Simulation summary

amorphous SiO2 with 4.1 OH per 100 Å² of surface, reaction O-[C8H11O2Si]* + Hf(NMe2)4 → O-Hf(NMe2)3* + [C8H11O2Si]NMe2 (Hf(NMe2)4 = tetrakis(dimethylamido)hafnium) at a full inhibitor layer of trimethoxy(phenyl)silane (bound by SiPh(OMe)3 + H* → SiC8H11O2* + CH4O; 2.1 per nm²), supercell area of 1.45 nm²
functional: r2SCAN+rVV10
remark: one patch of a glass that a learned potential made; the slab has a lower form
QTAIM charge of the reacting O atom at the transition state: -1.59 e
QTAIM charge of the reacting Si atom at the transition state: 3.18 e
QTAIM charge of the reacting Hf atom at the transition state: 2.56 e
QTAIM charge of the reacting N atom at the transition state: -1.50 e

bare HfO2(-111) in the monoclinic phase, reaction HfCl3* → HfCl2* + Cl* (further dissociation; following HfCl4 → HfCl3* + Cl*; the grafted Hf is bonded to two O of the surface), surface supercell of 1.31 nm²
functional: r2SCAN+rVV10
qB(reacting O, TS): -1.39 e
qB(reacting Cl, TS): -0.73 e